{"compound": "KBaPbF₅ (potassium barium lead fluoride)", "space_group": "P3m1", "method": "r2SCAN+U", "rigidity modulus [GPa]": 11, "E [GPa]": 29}
{"compound": "NiCo3O4", "space_group": "Pm-3m", "method": "r2SCAN+U", "mean atomic volume [Å^3/atom]": 9.6}
{"compound": "cadmoindite (cadmium indium sulfide)", "experiment": "band gap 2.28 eV (300 K, indirect, absorption)", "method": "HISS", "computed electronic band gap at the HISS level [eV]": 2.84, "computed difference between the lowest direct and fundamental band gaps (E_dir − Eg) in HISS [eV]": 0.14}
{"compound": "intermetallic Mg₃Ni₂Sn", "space_group": "Fd-3m", "method": "r2SCAN+rVV10", "mean atomic volume [Å^3/atom]": 16.8}
{"compound": "MgBeS₂ (magnesium beryllium sulfide)", "space_group": "I-42d", "method": "the study of doping limits (r2SCAN, against HSE06's band edges)", "n-type doping limit below the CBM [eV]": 0.17, "p-type dopability limit above the valence band edge [eV]": 0.23}
{"compound": "RbSr4GdAg6(AsO4)6", "space_group": "P-1", "method": "HSE06 hybrid DFT", "computed Eg [eV]": 3.18}
{"compound": "Ag₂Al₃C (silver aluminum carbide)", "space_group": "P-3m1", "method": "r2SCAN meta-GGA", "mean atomic volume [Å^3/atom]": 14.7}
{"compound": "CsRhGe (cesium rhodium germanide)", "space_group": "P4/nmm", "method": "r2SCAN meta-GGA", "ρ [g/cm3]": 4.58, "energy relative to competing phases [meV per atom]": -73, "cohesive energy of the solid [eV/atom]": 3.78, "density of states at the Fermi energy [per eV per atom]": 0.39}
{"compound": "Ga3AlO6", "space_group": "Pna21", "method": "r2SCAN+rVV10", "magnetic moment per atom [μ_B/atom]": 0.00}
{"compound": "titanium(IV) nitride", "space_group": "Cmmm", "system": "(010) face", "method": "r2SCAN meta-GGA", "E_surf [J m-2]": 0.84}
{"compound": "Pr₂NiSb₂ (praseodymium nickel antimonide)", "space_group": "I-42d", "system": "(105) face, without spin polarization", "method": "r2SCAN+rVV10", "E_surf [J m-2]": 1.20}
{"compound": "intermetallic Sm₃Y₂Pt₂Pb", "space_group": "I-42m", "method": "r2SCAN meta-GGA", "ρ [g/cm3]": 9.47, "energy relative to competing phases [meV per atom]": 19, "density of states at the Fermi energy [per eV per atom]": 0.86}
{"compound": "copper bismuthate", "space_group": "P4/ncc", "system": "ion: O, by: vacancy, directions: 3", "method": "r2SCAN+U (on a learned potential's structures, which DFT didn't relax again where its forces were small, with any size correction from that potential's own relaxations)", "remark": "here with no correction for the supercell's size", "3D O vacancy migration barrier [eV]": 0.68}
{"compound": "NaAg₃Ru₄O₁₂ (sodium silver ruthenium oxide)", "space_group": "R-3m", "method": "r2SCAN meta-GGA", "maximum atomic magnetic moment μ_max [μ_B]": 1.44, "magnetisation μ0M [T]": 0.00, "energy change from FM to the most stable non-FM ordering [meV per magnetic atom]": -74}
{"compound": "AlCuP₄Si₂", "space_group": "Pc", "method": "r2SCAN meta-GGA", "formation energy per atom [eV/atom]": -0.40}
{"compound": "GeOsSe", "space_group": "Pmn2₁", "method": "a fit to the RPA's screening (on r2SCAN's bands)", "range-separation parameter μ [Å⁻¹]": 1.41}
{"compound": "Mg₂OsBr₆ (magnesium osmium bromide)", "space_group": "R-3", "method": "r2SCAN+rVV10", "magnetic moment per atom [μ_B/atom]": 0.00}
{"compound": "MgIn14TcO24", "space_group": "P-1", "method": "HSEsol", "computed Eg^dir [eV]": 2.20, "ρ [g/cm3]": 7.03, "energy relative to competing phases [meV per atom]": 13}
{"compound": "B₂₈In₉N₃₇", "space_group": "P3", "method": "r2SCAN meta-GGA", "magnetic moment per atom [μ_B/atom]": 0.00}
{"compound": "CsSc9Te12", "space_group": "P-31m", "method": "r2SCAN+rVV10", "computed Eg [eV]": 0.00}
{"compound": "Ca2Pr6O7Br8", "space_group": "Pmm2", "system": "no spin", "method": "r2SCAN+rVV10", "ρ [g/cm3]": 5.65}
{"compound": "BiGe₇Hf₁₅O₆₀Zr₇", "space_group": "Cm", "method": "r2SCAN meta-GGA", "magnetic moment per atom [μ_B/atom]": 0.00}
{"compound": "Cu₆NbO₈ (copper niobium oxide)", "space_group": "I422", "method": "r2SCAN meta-GGA", "formation energy per atom [eV/atom]": -1.12}
{"compound": "MgFe5O9", "space_group": "P-1", "method": "r2SCAN+U", "computed Eg [eV]": 0.26}
{"compound": "intermetallic La₃IrIn₄", "space_group": "I4/mcm", "method": "r2SCAN meta-GGA", "bulk modulus B [GPa]": 61}
{"compound": "Ti₂Ag₂C (titanium silver carbide)", "space_group": "R-3m", "system": "(0001) face", "method": "r2SCAN meta-GGA", "E_surf [J m-2]": 0.84}
{"compound": "Cl₄Ge₂MgSe", "space_group": "P3m1", "method": "r2SCAN meta-GGA", "mean atomic volume [Å^3/atom]": 26.3}
{"compound": "Ca₃S₄SiY₂", "space_group": "C2/m", "method": "r2SCAN meta-GGA", "magnetic moment per atom [μ_B/atom]": 0.00}
{"compound": "Hf₈NiSi₄Te₈", "space_group": "R-3m", "method": "r2SCAN meta-GGA", "ρ [g/cm3]": 8.61, "energy relative to competing phases [meV per atom]": 171, "cohesive energy of the solid [eV/atom]": 5.17, "density of states at the Fermi energy [per eV per atom]": 0.34}
{"compound": "MgCdAs₄ (magnesium cadmium arsenide)", "space_group": "P222₁", "system": "(111) face", "method": "r2SCAN meta-GGA", "remark": "may be polar", "E_surf [J m-2]": 0.63}
{"compound": "inverse spinel nickel gallate", "space_group": "P4₁22", "method": "r2SCAN+U", "rigidity modulus [GPa]": 93, "E [GPa]": 244}
{"compound": "Hg3(BF4)2F4", "space_group": "C2/c", "method": "HSE06+D3", "computed Eg^dir [eV]": 4.18, "computed Eg (with SOC) [eV]": 3.56, "ρ [g/cm3]": 5.62, "energy relative to competing phases [meV per atom]": -1}